r2SCAN+rVV10 predicts that the (1 0 0) surface plane of KWO3 (Pn-3, no. 201) (remark: may be polar) has an E_surf of 1.0 J/m2.
hybrid DFT (HSE06) gives CuZr2N3 (R-3m, no. 166) a calculated band gap of 2.4 eV.
DFT (r2SCAN) predicts that Cu3PSe2S2 (Pc) has a crystal density of 4.92 g/cm3, a formation energy with respect to competing phases of 8 meV per atom and a cohesive energy of 3.54 eV/atom.
HSE06 with spin-orbit coupling where it matters, at 300 K predicts that In17PaMo2TcO36 (P1, no. 1) (carriers: electrons) (remark: without spin-orbit coupling) has a HSE06 electron DOS mass of 5.77 m_0.
DFT (r2SCAN) predicts that Ti8IrTaO20 (I-4) has a V/N of 12 Å³/atom.
DFT (r2SCAN) gives Ag8MnGa7O8S8 (P1) (remark: the magnetic order is undecided) a largest local moment of 3.32 Bohr magnetons, a magnetic polarization J of 0.08 T and a ferromagnetic stabilization energy relative to the lowest competing magnetic order of 0.0 meV per magnetic atom.
DFT (r2SCAN) predicts that the (0001) surface plane of Ti4TaO2 (P6_3/mmc, no. 194) (terminated at a different atomic plane) has an E_surf of 2.2 J/m2.
DFT (r2SCAN) predicts that the (0 0 1) surface plane of La2Ta2C3 (C2/m, no. 12) has an E_surf of 0.8 J/m2.
DFT (r2SCAN) predicts that HfTa3SiB3O16 (P-4m2) has a compression modulus of 284 GPa.
hybrid DFT (HSE06) gives ThPaO4 (Fd-3m) a calculated band gap of 2.0 eV.
the study of doping limits (r2SCAN, against HSE06's band edges) predicts that titanium(IV) oxide (C2/m, no. 12) has a p-type dopability limit above the valence band edge of 1.62 eV.
DFT (r2SCAN) predicts that RbSrCaNF2 (P3m1, no. 156) has a formation enthalpy of -2.4 eV/atom.
DFT (PBEsol) gives Lu2O2Te (P2_1/m, no. 11) a compression modulus of 93 GPa.
r2SCAN+U predicts that Zn4Mn3Fe4O16 (Cm, no. 8) has a largest local moment of 3.97 Bohr magnetons, a magnetic polarization J of 0.00 T and a ferromagnetic stabilization energy relative to the lowest competing magnetic order of -11 meV per magnetic atom.
hybrid DFT (HSE06) predicts that RbSb (P2_1/c, no. 14) has a calculated band gap of 1.2 eV. Measurements on RbSb (phase not stated) find a band gap of 0.88 eV.
r2SCAN+rVV10 predicts that SnMoAs22Te12Se24 (P1, no. 1) has a V/N of 26 Å³/atom.